DFT results

O vacancy in the near-interface region of SiO2 on polar-face Al0.25Ga0.75N, interface 2 between Al0.25Ga0.75N (N face, (000-1)) and amorphous SiO2, 4.7 Å into the SiO2, 2 Si nearest neighbours by HISS (remark: one site in one model; its rebonding leaves an atom further out short of a bond; the same calculation in HSE06 missed its lab check) => transition level above valence band of Al0.25Ga0.75N (+2/0) 1.89 eV
α-cristobalite SiO2(101) with 4.9 single silanols per nm², band of the O-H stretch of OH bonded to Ta (one mode per cell) at the reacting site after the step Ta-O-H* + HfCl4 → Ta-O-HfCl3* + HCl (earlier: TaCl5 binds at O-H and loses Cl as HCl, then H2O replaces the grafted group's Cl with OH, releasing HCl (four times)), 1.6 nm² cell by DFT-PBEsol (remark: not checked against measurements; the product may have lower forms; rough, from few k-points) => infrared intensity (per cell, summed over both in-plane directions) 270 km/mol
hydrogen interstitial (H_i) in low-density amorphous InGaZnO4, density 4.75 g/cc, 168-atom supercell, sample 7 by HISS + transition-state theory with r2SCAN prefactors (remark: a learned potential made the glass; the activation energy is too high, to judge by measurements) => log10 of the defect's diffusivity in cm²/s (charge +1, at 100 °C) -20.8, log10 of the defect's diffusivity in cm²/s (charge +1, at 200 °C) -16.8, log10 of the defect's diffusivity in cm²/s (charge +1, at 300 °C) -14.2, log10 of the defect's diffusivity in cm²/s (charge +1, at 400 °C) -12.4
SiO2 on polar GaN surfaces, Ga atom (bonded to 2 N at 1.89 to 1.95 Å and 2 O at 1.96 to 2.00 Å; 2.0 Å from the defect's centre; 0.8 Å into the GaN from the interface at the Ga face (0001) of GaN) at an N vacancy (charge +1; 1.3 Å into the GaN from the interface at the Ga face (0001) of GaN) in a stack by r2SCAN ΔSCF on HSE06 geometries (remark: atoms' shifts narrowly missed their lab check; one small model of the interface; atoms move off their sites) => core-level Ga 2p binding-energy shift (relative to the mean line inside the GaN without the defect) 1.41 eV
(111)-oriented diamond with hydrogen termination (one H per topmost C), gain peak (mostly the antisymmetric C-H stretch of CH3 bonded to N; the higher in wavenumber of 2 such) in the infrared difference spectrum (after less before, reacting groups only, field normal to the surface, 20 cm-1 line width) of the step C-H* + Hf(NMe2)4 → C-Hf(NMe2)3* + HNMe2, 0.9 nm² surface cell by r2SCAN+rVV10 (remark: not checked against measurements; the product may have lower forms) => infrared intensity gained (per cell, as that of one line of the same height) 10 km/mol
amorphous In-Ga oxide (In:Ga = 3:1), In atom (bonded to 5 O at 2.02 to 2.32 Å), defect-free, quenched sample 6 by LAK on r2SCAN geometries (remark: such values missed their lab check, which had only other elements; a learned potential made the glass) => quadrupole coupling C_Q of ¹¹⁵In 271 MHz
P diffusion along the Σ3 (111)[1-10] symmetric tilt grain boundary in fcc Cu by DFT-PBEsol (remark: the same calculation in r2SCAN missed its lab check) => migration barrier of the pair of substitutional P and a vacancy on Cu sites (along [1-10]) 0.60 eV, migration barrier of the pair of substitutional P and a vacancy on Cu sites (along [11-2]) 0.60 eV, migration barrier of the P interstitial or interstitialcy (along [1-10]) 0.33 eV, migration barrier of the P interstitial or interstitialcy (along [11-2]) 0.33 eV
Co(CO)4 on Al/Co-terminated CoAl(110) in the presence of preadsorbed CH3 (4.4 × 10¹⁴ cm⁻²), supercell area of 0.91 nm² by rev-vdW-DF2 (remark: the layer rearranges into a higher form than its reference, and a lower one may exist; a pose with a barely broken bond is lower; an adsorbed state may be short-lived; it may split as it lands) => net Bader charge on the adsorbate -1.18 e, work function change on adsorption 1.45 eV, highest harmonic wavenumber of the adsorbate 1985 cm-1